First-principles data

The (010) surface of Cu2ZnSnSe2S2 [Pmn21] was studied in r2SCAN, where its surface energy γ equals 0.2 J/m2.
Within r²SCAN+rVV10, monoclinic BiGaSe3 [P21/m, no. 11] is found to have a magnetic moment per atom of 0.0 μB per atom.
Within a calculation of effective masses (r²SCAN on HSE06's structure, without spin-orbit coupling), cubic F6GeRb2 is found to have an electron DOS mass of 0.61 m0, a hole DOS mass of 35.33 m0, an avg. m_h* of 19.78 m0, a smallest splitting between the lowest and next conduction bands near the conduction band minimum of 3.34 eV, a minimum directional electron effective mass of 0.62 m0 and a heaviest principal electron mass of 0.62 m0.
monoclinic O3SiSn [P2/c, no. 13] was studied in r²SCAN+rVV10, where its elastic shear modulus equals 36 GPa and its modulus of elasticity in tension equals 87 GPa.
Within Boltzmann equation in r²SCAN+U, with Te's mass set to 72.6, orthorhombic NiO3Te [Pnma, no. 62] (temperature: 300, grain: 20, mass of: Te, mass: 72.6) (remark: without scattering by spins) is found to have a lattice thermal conductivity along the b axis at room temperature (BTE, r2SCAN+U) with the atomic mass of one element modified of 5.23 W/mK, a phonon thermal conductivity in the c direction at room temperature from the BTE with r2SCAN+U force constants and an artificial mass for one element of 4.70 W/mK and a r2SCAN+U mean phonon thermal conductivity κ_ph from the Boltzmann transport equation for 20 nm grains at room temperature with the mass of one atomic species altered of 2.69 W/mK.
Hf7TiO16 [P-1] was studied in r2SCAN, where its volume per atom equals 11 A^3/atom.
Within r²SCANh, orthorhombic O3Sr [Aea2, no. 41] (remark: without LO-TO splitting) is found to have a highest phonon wavenumber at q = 0 (without LO–TO splitting) of 949 cm^-1.
Within strained cells' levels (r²SCAN, without spin-orbit coupling), CuPt-ordered Ga2AsP [R3m] is found to have an electron deformation potential of 6.5 eV.
orthorhombic OsTi5 [Cmmm, no. 65] was studied in r²SCAN, for the best-conducting or the mean polarisation (remark: above a zero of ε1 at 1.11 eV that is too damped to count), where its ħω_p of the lowest plasmon (most conductive polarisation or polarisation average) equals 9.74 eV.
Within DD-r²SCANH with spin-orbit coupling, orthorhombic Cs2O4Te [Pnma, no. 62] is found to have a theoretical bandgap of 7.2 eV.
Mn2GaC MAX phase [P63/mmc] was studied in r2SCAN, where its magnetic moment per atom equals 0.0 μB per atom.
hexagonal PSr [P-62m, no. 189] (element: P, hole: whole) was studied in r²SCAN, with a whole hole, where its P K-edge energy at the first inflection point (full core hole) equals 2142.2 eV, its energy of the first absorption maximum at the phosphorus K edge in the full-core-hole (FCH) approximation equals 2142.8 eV, its absorption cross-section at the first P K-edge peak with a full core hole equals 0.117 Mb and its energy of the strongest P K-edge peak (full core hole) equals 2148.5 eV.
orthorhombic La4P3S [Cmmm, no. 65] was studied in r²SCAN+rVV10, from the Fermi surface, where its average Drude plasma frequency equals 3.43 eV.
orthorhombic B3C2Y2 [Cmmm, no. 65] was studied in r2SCAN, where its D_calc equals 4.59 g/cc, its E_compound − E_competing phases equals 3 meV/atom and its electronic density of states at the Fermi level N(E_F) equals 0.29 per eV per atom.
Within HSE06, orthorhombic Sc2SnTe4 [Pnma, no. 62] is found to have a ΔH_f of -1.1 eV per atom.
Y2AlGe3 [Pnma] was studied in r²SCAN with the coupling to phonons, where its r2SCAN electronic specific heat coefficient γ, including any spin-orbit correction equals 7.64 mJ/(mol K²).